First-principles data

PBE0-D3(BJ)//ωB97X-D3(BJ) gives gaseous Ga(allyl)3 (name: tris(allyl)gallium) (remark: not checked against measurements) a VIE of 7.86 eV, an adiabatic IE of 7.29 eV, an electron affinity E(optimized neutral) − E(optimized anion) of 0.58 eV and an anion VDE of 1.40 eV.